DFT results

compound & space group & system & functional & result \\
\hline
PbSi3C2Ge2 & P3m1, trigonal & - & PET-MAD-S 1.6 (machine-learned potential) & ΔHf 0.21 eV per atom \\
SnSiGe2O8 & P-1 & +0.5% biaxial strain in the (001) plane & MS2 & CBM effective mass 0.25 m_e \\
Co3NiSi8 & R-3m & +3% biaxial strain in the (0001) plane & PBE & lattice constant a 3.908 angstrom; unit-cell edge length c 36.54 angstrom; D_calc 4.745 g/cc; nearest-neighbor distance averaged over all atoms 2.314 angstrom; shortest Si–X distance (X in the first shell) 2.276 angstrom; longest Si–X distance (X = first-shell neighbor) 2.777 angstrom \\
NaSbTe2 & R-3m, rhombohedral & under uniaxial strain of +2.4% in the [0001] direction & PBE+D3(BJ) & strain energy 1.723 meV atom⁻¹; stress along the uniaxial loading direction (positive for tension) 0.773 GPa \\